DFT results

gas-phase ion-pair formation e⁻ + Ta(NEtMe) → Ta⁻ + NEtMe⁺ (rearranged) + e⁻ by CCSD(T)//ωB97X-D3(BJ) (remark: not checked against measurements; an atom's spin-orbit lowering may be too small) => thermochemical reaction threshold ΔE(0 K) 8.78 eV
boron arsenide (BAs) [F-43m], Sn solute atom at an B lattice site, coherent TB on (111),, rotation-type twin, net charge +1, vs. the equivalent bulk site on whichever side of the polar fault is lower in energy by HSE06 on r2SCAN geometries (VASP) (remark: not checked against measurements; uncertain by about 0.005 eV from the potential step across the fault) => site energy at 1.1 Å from the fault center toward the anion face (hexagonal stacking) -0.124 eV, site energy ΔE in a cubic stacking environment, 1.7 Å from the centre of the planar defect towards the cation-terminated face -0.051 eV